reaction PbO(g) → Pb(g) + O(g) / r2SCAN-D4//ωB97X-D3(BJ) (remark: not checked against measurements; an atom's spin-orbit lowering may be too small) / dissociation energy at 0 K: 4.10 eV
gas-phase dissociation OsMe4 → OsMe3 + CH3 / B2GP-PLYP-D3(BJ)//ωB97X-D3(BJ) (remark: not checked against measurements) / dissociation energy at 0 K: 3.00 eV
cleavage of the C2F3–CF3 bond in gas-phase C3F6, parent molecule: hexafluoropropene / PBE0-D3(BJ)//ωB97X-D3(BJ) (remark: not checked against measurements) / dissociation energy at 0 K: 4.51 eV
the gas-phase dissociation InCl3(PH3) → InCl3 + PH3 / B2GP-PLYP-D3(BJ)//ωB97X-D3(BJ) (remark: not checked against measurements) / dissociation energy at 0 K: 0.79 eV
the gas-phase dissociation GaH2(OtBu) → GaH(OtBu) + H / CCSD(T)//ωB97X-D3(BJ) (remark: not checked against measurements) / dissociation energy at 0 K: 3.38 eV
reaction TeH(g) → Te(g) + H(g) / ωB97M-V//ωB97X-D3(BJ) (remark: not checked against measurements) / dissociation energy at 0 K: 2.74 eV
MoO2(NH2)2 → MoO(NH2)2 + O (gas phase) / ωB97M-V//ωB97X-D3(BJ) (remark: not checked against measurements; a ground state's spin is unsure) / dissociation energy at 0 K: 6.45 eV
cleavage of the SnF3–OH bond in gas-phase SnF3(OH) / CCSD(T)//ωB97X-D3(BJ) (remark: not checked against measurements) / dissociation energy at 0 K: 3.78 eV
the gas-phase dissociation Si(nPr)(OMe)2 → Si(OMe)2 + nPr / r2SCAN-D4//ωB97X-D3(BJ) (remark: not checked against measurements) / dissociation energy at 0 K: 1.62 eV
gas-phase dissociation Me-amd → CH3NC(CH3)N + CH3, parent molecule: the neutral radical of the N,N'-dimethylacetamidinato ligand / ωB97M-V//ωB97X-D3(BJ) (remark: not checked against measurements) / dissociation energy at 0 K: 3.16 eV
gas-phase dissociation Si(OMe)2(OtBu) → Si(OMe)(OtBu) + OCH3 / PBE0-D3(BJ)//ωB97X-D3(BJ) (remark: not checked against measurements) / dissociation energy at 0 K: 2.80 eV
CH2SH → H2CS + H (gas phase), parent molecule: sulfanylmethyl radical / CCSD(T)//ωB97X-D3(BJ) (remark: not checked against measurements) / dissociation energy at 0 K: 1.81 eV